When RbCsB2Cl8 in P-3, trigonal is calculated with r²SCAN+rVV10 shifted to the HSE06 gap, the refractive index n (λ → ∞) is 1.65, the high-frequency dielectric constant is 2.72, the 589 nm refractive index is 1.67, the double refraction at long wavelengths is 0.008, the 589 nm birefringence is 0.008 and the Vd is 54.
We ran r²SCAN shifted to the HSE06 gap on NaCaGeO3(OH) in P21 and found that its refractive index n (λ → ∞) is 1.65, its high-frequency dielectric constant is 2.72, its 589 nm refractive index is 1.67, its double refraction at long wavelengths is 0.051, its 589 nm birefringence is 0.053 and its Vd is 52.
When AuYEuTe3 in Cmcm, orthorhombic is calculated with r²SCAN+rVV10 shifted to the HSE06 gap, the refractive index n (λ → ∞) is 3.07, the high-frequency dielectric constant is 9.45, the 589 nm refractive index is 3.29, the double refraction at long wavelengths is 0.035, the 589 nm birefringence is 0.097 and the direct absorption onset at α = 1 μm⁻¹ is 1.30 eV.
We ran r²SCAN shifted to the HSE06 gap + spin-orbit coupling on BaTeF6 in C2/m, monoclinic and found that its refractive index n (λ → ∞) is 1.48, its high-frequency dielectric constant is 2.19, its 589 nm refractive index is 1.50, its double refraction at long wavelengths is 0.000, its 589 nm birefringence is 0.000 and its Vd is 28.
We ran r²SCAN shifted to the HSE06 gap on PuLi3O4 in I4/mmm, tetragonal and found that its refractive index n (λ → ∞) is 2.03, its high-frequency dielectric constant is 4.11, its 589 nm refractive index is 2.09, its double refraction at long wavelengths is 0.196, its 589 nm birefringence is 0.210 and its Vd is 19.
We ran r²SCAN+rVV10 shifted to the HSE06 gap on Cd3HgSe4 in P-43m, cubic and found that its refractive index n (λ → ∞) is 2.67, its high-frequency dielectric constant is 7.15, its 589 nm refractive index is 2.78, its direct absorption onset at α = 1 μm⁻¹ is 1.09 eV, its calculated absorption onset relative to the band gap is 0.02 eV and its direct absorption onset at α = 10 μm⁻¹ is 2.46 eV.
We ran r²SCAN shifted to the HSE06 gap on ZnRhKH6 in P312, trigonal and found that its refractive index n (λ → ∞) is 1.95, its high-frequency dielectric constant is 3.81, its 589 nm refractive index is 2.01, its double refraction at long wavelengths is 0.209, its 589 nm birefringence is 0.247 and its Vd is 21.
We ran r²SCAN shifted to the HSE06 gap on Ir2Cs3O6 in R-3, rhombohedral and found that its refractive index n (λ → ∞) is 2.87, its high-frequency dielectric constant is 8.23, its 589 nm refractive index is 1.81, its double refraction at long wavelengths is 2.060, its 589 nm birefringence is 0.299 and its direct absorption onset at α = 1 μm⁻¹ is 1.23 eV.
We ran r²SCAN shifted to the HSE06 gap on Hf2ON2 in P1 and found that its refractive index n (λ → ∞) is 2.47, its high-frequency dielectric constant is 6.11, its 589 nm refractive index is 2.57, its double refraction at long wavelengths is 0.032, its 589 nm birefringence is 0.037 and its Vd is 21.
When NdCsS2 in P6_3/mmc, hexagonal is calculated with r²SCAN+rVV10 shifted to the HSE06 gap, the refractive index n (λ → ∞) is 2.18, the high-frequency dielectric constant is 4.75, the 589 nm refractive index is 2.29, the double refraction at long wavelengths is 0.071, the 589 nm birefringence is 0.089 and the Vd is 14.
We ran r²SCAN+U+rVV10 shifted to the HSE06 gap on MnHg2CsBr8 in P-1, triclinic and found that its refractive index n (λ → ∞) is 2.20, its high-frequency dielectric constant is 4.85, its 589 nm refractive index is 2.20, its double refraction at long wavelengths is 0.205, its 589 nm birefringence is 1.044 and its direct absorption onset at α = 1 μm⁻¹ is 1.49 eV.
When NiMg2K3F9 in P-3m1, trigonal is calculated with r²SCAN+U shifted to the HSE06 gap, the refractive index n (λ → ∞) is 1.44, the high-frequency dielectric constant is 2.08, the 589 nm refractive index is 1.45, the double refraction at long wavelengths is 0.000, the 589 nm birefringence is 0.000 and the Vd is 110.
We ran r²SCAN shifted to the HSE06 gap on Sb3O4F in Cc, monoclinic and found that its refractive index n (λ → ∞) is 2.02, its high-frequency dielectric constant is 4.10, its 589 nm refractive index is 2.10, its double refraction at long wavelengths is 0.111, its 589 nm birefringence is 0.130 and its Vd is 20.
We ran r²SCAN+rVV10 shifted to the HSE06 gap on K2BaPaTe4 in P2/m and found that its refractive index n (λ → ∞) is 2.26, its high-frequency dielectric constant is 5.12, its 589 nm refractive index is 2.42, its double refraction at long wavelengths is 0.143, its 589 nm birefringence is 0.191 and its direct absorption onset at α = 1 μm⁻¹ is 3.08 eV.
When Sr3H5Cl in Cmcm, orthorhombic is calculated with r²SCAN shifted to the HSE06 gap, the refractive index n (λ → ∞) is 1.86, the high-frequency dielectric constant is 3.47, the 589 nm refractive index is 1.92, the double refraction at long wavelengths is 0.010, the 589 nm birefringence is 0.012 and the Vd is 20.
When Ca3YMn3O3(BO3)4 in Pm is calculated with r²SCAN+U shifted to the HSE06 gap, the refractive index n (λ → ∞) is 1.86, the high-frequency dielectric constant is 3.45, the 589 nm refractive index is 1.90, the double refraction at long wavelengths is 0.048, the 589 nm birefringence is 0.055 and the Vd is 26.
When Bi2HfCs2 in Ibam, orthorhombic is calculated with r²SCAN shifted to the HSE06 gap + spin-orbit coupling, the refractive index n (λ → ∞) is 2.86, the high-frequency dielectric constant is 8.18, the 589 nm refractive index is 2.64, the double refraction at long wavelengths is 0.995, the 589 nm birefringence is 0.404 and the direct absorption onset at α = 1 μm⁻¹ is 0.75 eV.
When V2Zn3Si4O14 in C2/c, monoclinic is calculated with r²SCAN+U shifted to the HSE06 gap, the refractive index n (λ → ∞) is 1.80, the high-frequency dielectric constant is 3.25, the 589 nm refractive index is 1.85, the double refraction at long wavelengths is 0.091, the 589 nm birefringence is 0.135 and the Vd is 18.
When FeCdTl2Cl6 in P4mm, tetragonal is calculated with r²SCAN+U+rVV10 shifted to the HSE06 gap, the refractive index n (λ → ∞) is 2.00, the high-frequency dielectric constant is 4.01, the 589 nm refractive index is 2.06, the double refraction at long wavelengths is 0.018, the 589 nm birefringence is 0.023 and the Vd is 24.
We ran r²SCAN shifted to the HSE06 gap on SnTl2K2O6 in C2/m, monoclinic and found that its refractive index n (λ → ∞) is 1.96, its high-frequency dielectric constant is 3.83, its 589 nm refractive index is 2.03, its double refraction at long wavelengths is 0.148, its 589 nm birefringence is 0.170 and its direct absorption onset at α = 1 μm⁻¹ is 3.16 eV.
We ran r²SCAN shifted to the HSE06 gap on VCr4TlS8 in Cm, monoclinic and found that its refractive index n (λ → ∞) is 2.96, its high-frequency dielectric constant is 8.74, its 589 nm refractive index is 3.24, its double refraction at long wavelengths is 0.244, its 589 nm birefringence is 0.459 and its direct absorption onset at α = 1 μm⁻¹ is 2.03 eV.
We ran r²SCAN+U shifted to the HSE06 gap on NpMnCa2O6 in R-3, rhombohedral and found that its refractive index n (λ → ∞) is 2.35, its high-frequency dielectric constant is 5.54, its 589 nm refractive index is 2.83, its double refraction at long wavelengths is 0.094, its 589 nm birefringence is 0.028 and its direct absorption onset at α = 1 μm⁻¹ is 2.22 eV.
When GaCuKF6 in P2_1/c, monoclinic is calculated with r²SCAN shifted to the HSE06 gap, the refractive index n (λ → ∞) is 1.43, the high-frequency dielectric constant is 2.05, the 589 nm refractive index is 1.44, the double refraction at long wavelengths is 0.034, the 589 nm birefringence is 0.038 and the Vd is 85.
When VCoO3 in P-1, triclinic is calculated with r²SCAN+U shifted to the HSE06 gap, the refractive index n (λ → ∞) is 2.37, the high-frequency dielectric constant is 5.62, the 589 nm refractive index is 2.50, the double refraction at long wavelengths is 0.278, the 589 nm birefringence is 0.330 and the Vd is 11.
When Cm2Se2S in Cmcm, orthorhombic is calculated with r²SCAN+rVV10 shifted to the HSE06 gap, the refractive index n (λ → ∞) is 2.80, the high-frequency dielectric constant is 7.84, the 589 nm refractive index is 3.23, the double refraction at long wavelengths is 0.114, the 589 nm birefringence is 0.368 and the direct absorption onset at α = 1 μm⁻¹ is 2.08 eV.
We ran r²SCAN shifted to the HSE06 gap on LiCeZnAs2 in P3m1 and found that its refractive index n (λ → ∞) is 3.23, its high-frequency dielectric constant is 10.4, its 589 nm refractive index is 3.81, its double refraction at long wavelengths is 0.039, its 589 nm birefringence is 0.056 and its direct absorption onset at α = 1 μm⁻¹ is 1.40 eV.
We ran r²SCAN+rVV10 shifted to the HSE06 gap on Hg11Ga4As4Br16 in C2/m and found that its refractive index n (λ → ∞) is 2.35, its high-frequency dielectric constant is 5.51, its 589 nm refractive index is 2.68, its double refraction at long wavelengths is 0.431, its 589 nm birefringence is 0.909 and its direct absorption onset at α = 1 μm⁻¹ is 2.26 eV.
We ran r²SCAN+U shifted to the HSE06 gap on Mn6O7F5 in Cm, monoclinic and found that its refractive index n (λ → ∞) is 2.10, its high-frequency dielectric constant is 4.40, its 589 nm refractive index is 2.20, its double refraction at long wavelengths is 0.389, its 589 nm birefringence is 0.411 and its Vd is 12.
We ran r²SCAN shifted to the HSE06 gap on PbUO8Se2 in Pmc2_1, orthorhombic and found that its refractive index n (λ → ∞) is 1.95, its high-frequency dielectric constant is 3.79, its 589 nm refractive index is 2.00, its double refraction at long wavelengths is 0.127, its 589 nm birefringence is 0.143 and its Vd is 22.
When ZrSeSBr2 in P-1, triclinic is calculated with r²SCAN+rVV10 shifted to the HSE06 gap, the refractive index n (λ → ∞) is 2.36, the high-frequency dielectric constant is 5.58, the 589 nm refractive index is 2.55, the double refraction at long wavelengths is 0.071, the 589 nm birefringence is 0.097 and the direct absorption onset at α = 1 μm⁻¹ is 2.31 eV.
When LaNCl3 in P-1, triclinic is calculated with r²SCAN+rVV10 shifted to the HSE06 gap, the refractive index n (λ → ∞) is 1.71, the high-frequency dielectric constant is 2.92, the 589 nm refractive index is 1.74, the double refraction at long wavelengths is 0.053, the 589 nm birefringence is 0.056 and the Vd is 40.
When CoNaH2BP2O9 in P2_1/c, monoclinic is calculated with r²SCAN+U shifted to the HSE06 gap, the refractive index n (λ → ∞) is 1.58, the high-frequency dielectric constant is 2.50, the 589 nm refractive index is 1.59, the double refraction at long wavelengths is 0.030, the 589 nm birefringence is 0.031 and the Vd is 77.